{"compound": "Mo3P on 3C-SiC(110)", "method": "DFT (r2SCAN)", "interfacial energy per unit area (γ_int) [J/m^2]": 2.49}
{"compound": "film of Ti2Ga on Si (100)", "method": "DFT (r2SCAN)", "interfacial energy per unit area (γ_int) [J/m^2]": 0.44}
{"compound": "film of TiN on β-Ga2O3 (010)", "method": "DFT (r2SCAN)", "interfacial energy per unit area (γ_int) [J/m^2]": 1.19}
{"compound": "film of VPt on Ge (111)", "method": "DFT (r2SCAN)", "interfacial energy per unit area (γ_int) [J/m^2]": 0.72}